{"compound": "ordered Hg0.5Zn0.5Se", "space_group": "R3m", "method": "HSE06", "calculated lowest direct bandgap [eV]": 0.736}
{"compound": "SrMgScCd(110) slab", "space_group": "P4mm", "system": "10.4 Å film", "method": "PW91", "electronic density of states near the Fermi level (within about 0.2 eV) [states/eV per atom]": 0.921}
{"compound": "TiMoSe4", "space_group": "P-6m2", "method": "rev-vdW-DF2", "electronic density of states near the Fermi level (within about 0.4 eV) [states/eV per atom]": 0.319}
{"compound": "tungsten trisulphide", "space_group": "P4/ncc", "method": "TPSS", "remark": "doubtful: it includes the strain energy of another functional's geometry", "ΔH_f [eV/atom]": -0.2}
{"compound": "Al3BiAsSb", "space_group": "P3m1", "system": "Ga substituting for Al (next to 1 As and 3 Sb), 1 in 12", "method": "r2SCAN", "substitution energy E_sub [eV]": 0.1}
{"compound": "Li3Ag3Sn2", "space_group": "Pmm2", "method": "PBE", "volume [Å³/atom]": 18}
{"compound": "Ag2TlInI4", "space_group": "I422", "method": "PET-OMAD-S (machine-learned potential)", "isotropic aggregate V_S [km s⁻¹]": 1.063, "elastic-constant Debye temperature T_D [K]": 112.4}
{"compound": "ScIn2Cu3O6", "space_group": "C2/m", "system": "(010) surface, 14.8 Å film", "method": "PW91", "ionization potential [eV]": 4.4}
{"compound": "MgZn2Te3(11-20) slab", "space_group": "P3m1", "system": "8.7 Å film", "method": "PBE+D3(BJ)", "EA [eV]": 3.3}
{"compound": "indium", "space_group": "R-3m", "system": "neutral point defect B(i), 27-atom cell, from the pure elements", "method": "LDA", "energy of formation [eV]": 2.1}
{"compound": "Zn2CdS3(100) slab", "space_group": "Cmc2_1", "system": "11.9 Å film", "method": "PBE", "specific surface energy [J m⁻²]": 0.3}
{"compound": "rock salt tin monoselenide", "space_group": "Fm-3m", "method": "PBEsol", "remark": "doubtful: it includes the strain energy of another functional's geometry", "ΔH_f [eV/atom]": -0.4, "measured": "SnSe (Pnma): formation enthalpy -91 kJ/mol"}
{"compound": "niobium phosphide(110) slab", "space_group": "I4_1md", "system": "5.9 Å film", "method": "rSCAN", "remark": "doubtful: it includes the strain energy of another functional's geometry", "specific surface energy [J m⁻²]": 2.3}
{"compound": "LiPbOI(010) slab", "space_group": "C2/m", "system": "6.1 Å film", "method": "PBE", "ionization potential [eV]": 5.6}
{"compound": "Nb2AsP", "space_group": "Imm2", "system": "(010) surface, 11.9 Å film", "method": "PBEsol", "electronic density of states near the Fermi level (within about 0.2 eV) [states/eV per atom]": 0.533}
{"compound": "InGaAlAs3", "space_group": "P3m1", "method": "HSE06@PBE", "calculated lowest direct bandgap [eV]": 0.901}
{"compound": "CaPd2Ge2(100) slab", "space_group": "I4/mmm", "system": "6.5 Å film", "method": "r2SCAN", "electronic density of states near the Fermi level (within about 0.2 eV) [states/eV per atom]": 0.512}
{"compound": "ScInSe3", "space_group": "P3m1", "system": "two-dimensional (2D) nanosheet, 3 layers", "method": "optB88-vdW", "remark": "doubtful", "work function [eV]": 3.8}
{"compound": "ScAlSb2", "space_group": "R3m", "method": "HSEsol", "calculated maximum bandgap in the neighbourhood of the Fermi energy [eV]": 1.530, "calculated E_gap (HOMO-LUMO) [eV]": 1.530}
{"compound": "Li9Bi2Sb", "space_group": "Immm", "method": "PBEsol", "calculated energy band gap [eV]": 0.5}
{"compound": "RhCo", "space_group": "Pmmn", "method": "optB88-vdW", "magnetic moment [Bohr magnetons per atom]": 0.9}
{"compound": "magnesium telluride", "system": "(10-10) thin film, about 7 Å thick", "method": "PBE+D3(BJ)", "ionization potential [eV]": 5.8}
{"compound": "Au2In3Sn", "space_group": "R3m", "method": "PBE", "volume [Å³/atom]": 26}
{"compound": "CaGa2C2", "space_group": "P2/m", "system": "(110) surface, 7.7 Å film", "method": "PBE", "work function [eV]": 3.7}
{"compound": "Ge3C(11-20) slab", "space_group": "P-6m2", "system": "3.6 Å film", "method": "PBEsol", "specific surface energy [J m⁻²]": 0.3}
{"compound": "PdPtSi", "space_group": "Pm", "method": "PET-OMat-S (machine-learned potential)", "shear modulus (VRH average) [GPa]": 48.55, "isotropic Young's modulus in the Voigt–Reuss–Hill (VRH) scheme [GPa]": 134.0, "highest phonon frequency at q = 0 for the cell used in the calculation [cm^-1]": 381.6, "ν (Hill average)": 0.380, "v_L (polycrystal) [km s⁻¹]": 4.495, "isotropic aggregate V_S [km s⁻¹]": 1.977}
{"compound": "HfWC(11-20) slab", "space_group": "P3m1", "system": "6.2 Å film", "method": "PBE", "remark": "doubtful: it includes the strain energy of another functional's geometry", "specific surface energy [J m⁻²]": 3.0}
{"compound": "ordered Hf0.4Zr0.6N", "space_group": "C2/m", "method": "r2SCAN", "electronic density of states near the Fermi level (within about 0.4 eV) [states/eV per atom]": 0.319}
{"compound": "Li2CPN", "space_group": "Fmm2", "method": "LDA", "remark": "doubtful: it includes the strain energy of another functional's geometry", "formation energy referenced to the I4/mmm phases of Li2CN2 and Li2CP2 [meV atom⁻¹]": 69.68}
{"compound": "In3SbBi2", "space_group": "P3m1", "system": "point defect Ge(In) (next to 1 Bi and 3 Sb), 16.7% Ge", "method": "revPBE+D3", "electronic density of states near the Fermi level (within about 0.4 eV) [states/eV per atom]": 0.170}
{"compound": "TiSiCO6", "space_group": "P2", "method": "LAK", "remark": "doubtful", "harmonic mean of the directional hole effective masses [m0]": 2.027}
{"compound": "HfSn3S4Se4", "space_group": "Pm", "method": "PBE+D3(BJ)", "lattice parameter a [angstrom]": 8.726, "b lattice parameter [angstrom]": 3.728, "c-axis length [angstrom]": 8.870, "theoretical density [g cm⁻³]": 5.653, "avg. NN distance r_NN [angstrom]": 2.615, "angle β between the conventional lattice vectors a and c [°]": 94.92}